r2SCAN with HSE06 band edges run on PbTiO3 in C2/c, interstitial Pb, in the growth that favours it most (remark: further charges may be stable) finished: formation energy with the Fermi level at midgap = 0.52 eV
r2SCAN with HSE06 band edges run on HfTi3O8 in P-1, Cr on Hf's site, in the growth that favours it most finished: formation energy with the Fermi level at midgap = 0.75 eV
r2SCAN with HSE06 band edges run on AgBaO₉P₃ in P2₁2₁2₁, No. 19, N_O, site 4a at 0.08 0.4 0.77, in the growth that favours it most (remark: further charges may be stable) finished: formation energy with the Fermi level at midgap = 1.86 eV
r2SCAN with HSE06 band edges run on monoclinic aluminum orthoniobate, Cl_O, site 4i at 0.14 0 0.03, in the growth that favours it most finished: formation energy with the Fermi level at midgap = 0.54 eV
r2SCAN with HSE06 band edges run on beta-dizinc pyrophosphate in C2/m, No. 12, Znᵢ, in the growth that favours it most (remark: further charges may be stable) finished: formation energy with the Fermi level at midgap = 1.38 eV
r2SCAN with HSE06 band edges run on rhombohedral samarium oxide fluoride, F_O, in the growth that favours it most finished: formation energy with the Fermi level at midgap = -1.60 eV
r2SCAN+rVV10 with HSE06 band edges run on CdInSbTe in R3m, No. 160, Mn_In, in the growth that favours it most finished: formation energy with the Fermi level at midgap = 0.80 eV
r2SCAN with HSE06 band edges run on schafarzikite-type MgO₄Sb₂, F_O, site 8h at 0.13 0.4 0, in the growth that favours it most finished: formation energy with the Fermi level at midgap = 0.23 eV
r2SCAN with HSE06 band edges run on barium calcium carbonate in P2₁/m, No. 11, Oᵢ, in the growth that favours it most (remark: further charges may be stable) finished: formation energy with the Fermi level at midgap = 0.65 eV
r2SCAN with HSE06 band edges run on sphene (calcium titanosilicate) in C2/c, No. 15, Al_Ti, in the growth that favours it most finished: formation energy with the Fermi level at midgap = 0.48 eV
r2SCAN+rVV10 with HSE06 band edges run on BiInTe2 in R3m, Mn on Bi's site, in the growth that favours it most (remark: further charges may be stable; The perfect crystal gains by a distortion that a defect or a carrier set off in another calculation, so it is probably unstable at 0 K, and these numbers are for the undistorted form) finished: formation energy with the Fermi level at midgap = -0.11 eV
r2SCAN with HSE06 band edges run on Au₃O₆Sc in P1̄, No. 2, Cr_Sc, in equilibrium with the phases into which the crystal would decompose finished: formation energy with the Fermi level at midgap = 0.93 eV
r2SCAN with HSE06 band edges run on tungsten dinitride in Fd3̄m, No. 227, N_W, in equilibrium with the phases into which the crystal would decompose (remark: further charges may be stable; From another starting structure this defect rearranged the whole cell, so a lower form exists, its energies are upper limits, and its levels may be wrong) finished: formation energy with the Fermi level at midgap = 4.65 eV
r2SCAN with HSE06 band edges run on CdO₂Zn in Pna2₁, No. 33, Cl_O, site 4a at 0.1 0.14 0.41, in the growth that favours it most (remark: further charges may be stable) finished: formation energy with the Fermi level at midgap = -0.68 eV
r2SCAN with HSE06 band edges run on Li₇O₆Ta in R3, No. 146, Ta_Li, site 3a at 0 0 0, in the growth that favours it most finished: formation energy with the Fermi level at midgap = 0.95 eV
r2SCAN with HSE06 band edges run on Zr3N4 in Pnma, V on Zr's site, site 4c at 0.07 0.25 0.12, in equilibrium with the phases into which the crystal would decompose finished: formation energy with the Fermi level at midgap = 0.85 eV
r2SCAN with HSE06 band edges run on Bi₁₄Mo₅O₃₆ in C2, No. 5, Nb_Mo, site 4c at 0.16 0.52 0.9, in the growth that favours it most (remark: further charges may be stable) finished: formation energy with the Fermi level at midgap = 0.18 eV
r2SCAN with HSE06 band edges run on Ba₆Nb₄O₁₈Sn in R3̄m, No. 166, Va_O, site 18h at 0.16 0.84 0.53, in the growth that favours it most (remark: further charges may be stable) finished: formation energy with the Fermi level at midgap = -0.41 eV
r2SCAN with HSE06 band edges run on Y3ONS2 in C2/m, N on S's site, site 4i at 0.22 0 0.15, in the growth that favours it most finished: formation energy with the Fermi level at midgap = 2.04 eV
r2SCAN with HSE06 band edges run on HgMgO₂ in R3̄m, No. 166, Hg_Mg, in equilibrium with the phases into which the crystal would decompose finished: formation energy with the Fermi level at midgap = 0.81 eV
r2SCAN with HSE06 band edges run on Ba(PF6)F in P-1, O on F's site, site 2i at 0.4 0.69 0.25, in the growth that favours it most finished: formation energy with the Fermi level at midgap = 0.88 eV
r2SCAN with HSE06 band edges run on SrHfSi3O9 in P-6c2, Al on Hf's site, in the growth that favours it most (remark: further charges may be stable) finished: formation energy with the Fermi level at midgap = 0.43 eV
r2SCAN with HSE06 band edges run on barium zinc oxide in P3₁21, No. 152, Li_Zn, in the growth that favours it most finished: formation energy with the Fermi level at midgap = 0.00 eV
r2SCAN with HSE06 band edges run on lithium antimony hexafluoride in R3̄, No. 148, W_Sb, in the growth that favours it most (remark: further charges may be stable) finished: formation energy with the Fermi level at midgap = -1.12 eV
r2SCAN with HSE06 band edges run on Lu₆O₁₂W in R3̄, No. 148, Luᵢ, in the growth that favours it most finished: formation energy with the Fermi level at midgap = 1.59 eV
r2SCAN with HSE06 band edges run on tetragonal double perovskite barium yttrium tantalate, La_Ba, in the growth that favours it most (remark: further charges may be stable) finished: formation energy with the Fermi level at midgap = -0.89 eV
r2SCAN with HSE06 band edges run on NASICON-type rubidium zirconium phosphate, Ta_Zr, in the growth that favours it most finished: formation energy with the Fermi level at midgap = -0.58 eV
r2SCAN with HSE06 band edges run on Cu₂O₄Sr in I4₁/a, No. 88, Fe_Cu, in equilibrium with the phases into which the crystal would decompose (remark: further charges may be stable) finished: formation energy with the Fermi level at midgap = 0.16 eV
r2SCAN with HSE06 band edges run on Hf₇O₁₆Ti in P1, No. 1, F_O, site 1a at 0.35 0.71 0.39, in the growth that favours it most (remark: further charges may be stable) finished: formation energy with the Fermi level at midgap = -0.84 eV
r2SCAN+rVV10 with HSE06 band edges run on Hg₃MgS₄ in P4̄3m, No. 215, Mn_Mg, in the growth that favours it most finished: formation energy with the Fermi level at midgap = -0.07 eV
r2SCAN with HSE06 band edges run on barium metaantimonate in P3̄1m, No. 162, Co_Sb, in the growth that favours it most (remark: further charges may be stable) finished: formation energy with the Fermi level at midgap = 2.00 eV
r2SCAN with HSE06 band edges run on yttrium oxide fluoride in P2₁/c, No. 14, Fᵢ, in the growth that favours it most (remark: further charges may be stable) finished: formation energy with the Fermi level at midgap = -0.12 eV